DFT results

formula, system, theory, remark, Bader charge of He [e], largest displacement of an atom of the glass [Å], strain energy of the glass [eV]
borosilicate glass with four B to 15 Si (modelled as Si30B8O72), "one He atom, at one cell's bottleneck, in a ring of 6 Si, 2 B and 8 O atoms, centred 2.07 Å from the nearest atom of the undisturbed glass, closest contact He to O 2.26 Å, at the transition state", r2SCAN+rVV10, the glass is a bond-switching model, -0.02, 0.20, 0.07
a-MgSiO₃, "one He atom, site of lowest insertion energy in one supercell, nearest atom of the unperturbed glass 2.52 Å from its center, tightest contact He–Mg 2.49 Å, thermal motion neglected", r2SCAN+rVV10, a learned potential made the glass; bonds of the glass change, -0.02, 0.65, -0.02
a-CaMgSi₂O₆, "one He atom, at one cell's bottleneck, in a ring of 3 Ca, 1 Mg, 2 Si and 6 O atoms, centred 1.56 Å from the nearest atom of the undisturbed glass, closest contact He to O 2.15 Å, at the transition state", r2SCAN+rVV10, a learned potential made the glass; bonds of the glass change, -0.03, 0.61, 0.37
Si₅₂N₅₆H₁₆ model of Si-rich a-SiN:H with 13% hydrogen content, "one He atom, site of lowest insertion energy in one supercell, nearest atom of the unperturbed glass 2.52 Å from its center, tightest contact He–H 2.56 Å, thermal motion neglected", r2SCAN+rVV10, the glass is a bond-switching model, -0.02, 0.04, 0.00